Calculations on a complex of hafnium-site aluminum and copper at an interstitial site in m-HfO2 (charge +3, spin 1/2, about C1 symmetry, nucleus: O with 1 Cu at 1.80 Å, 1 Al at 2.18 Å and 2 Hf at 2.23 to 2.36 Å, 2.61 Å from the atom with the most spin) with r2SCAN on HSE06 geometries yield a ¹⁷O CQ of -6.69 MHz and a N↑ − N↓ in the atom's Voronoi cell of 0.035 electrons. With r2SCAN on HSE06 geometries, we obtain for a complex of aluminum-site magnesium and aluminum-site zinc in α-Al2O3 (charge 0, spin 1, about C1 symmetry, nucleus: O with 2 Al at 1.84 to 1.94 Å, 1 Zn at 1.93 Å and 1 Mg at 2.06 Å, 2.92 Å from the atom with the most spin) a ¹⁷O CQ of -6.82 MHz and a N↑ − N↓ in the atom's Voronoi cell of 0.284 electrons.